First-principles data

formula	symmetry	case	functional	remark	result
hexagonal ordered W0.5Mo0.5Te2	P-6m2, #187	-0.5% biaxial strain in the (0001) plane	LDA (VWN)	-	calculated minimum direct energy gap 0.963 eV
tetragonal Ba2TiSnO6	P4/mmm, #123	-	LAK	-	calculated VBM–CBM gap 2.29 eV
tetragonal LiLaSb2O7	I-4m2, #119	-4.5% biaxial strain in the (001) plane	DFT-LDA	-	calculated minimum direct energy gap 0.866 eV
monoclinic BeCu3O4	Cm, #8	-	GGA-PBE	-	net magnetic moment μ 0.28 μ_B/atom
Cd4ZnO5	I4/mmm	-	DFT-LDA	-	E_form -1.18 eV/atom
tetragonal KNaFeF4	I4mm, #107	at 6 GPa	PBE0	-	net magnetic moment μ 0.00 μ_B/atom
Mo4S3Se5	P3m1	P3m1 order with 10% unlike pairs	PET-MAD-S 1.6+D3(BJ) (machine-learned potential)	-	E_form -0.86 eV/atom
monoclinic La5N4As	C2/m, #12	-	PET-MAD-S 1.6 (machine-learned potential)	-	E_form -1.58 eV/atom
tetragonal SrLaAlO4	I4mm, #107	-	r2SCAN meta-GGA	-	calculated VBM–CBM gap 3.54 eV
ZrSi5N8	I-4	-	PET-MAD-S 1.6 (machine-learned potential)	-	c11 269.1 GPa; c12 293.8 GPa; c13 189.8 GPa; c33 274.3 GPa; c44 126.0 GPa
monoclinic Pt3PdGeSi3	Pm, #6	-1.5% biaxial strain in the (100) plane	TPSS	-	average DOS within approximately ±0.2 eV of the Fermi level 0.246 states/eV per atom
trigonal ordered W0.5Mo0.5SSe	P3m1, #156	-	PET-OMat-S+D3(BJ) (machine-learned potential)	-	mean atomic volume 18.6 Å3/atom
TaNbS3Se	P3m1	-	r2SCAN+D3(BJ)	-	average DOS within approximately ±0.2 eV of the Fermi level 0.829 states/eV per atom
monoclinic Se	C2/m, #12	at 1.5 GPa	SCAN	doubtful: it includes the strain energy of another functional's geometry	H − H(P3121) 145.2 meV atom⁻¹
K2WCl6	Fm-3m	at 1 GPa	GGA-PBEsol	-	mean atomic volume 24.0 Å3/atom
tetragonal CsLiCoF4	P4/mmm, #123	at 4.5 GPa	r2SCAN meta-GGA	doubtful	net magnetic moment μ 0.14 μ_B/atom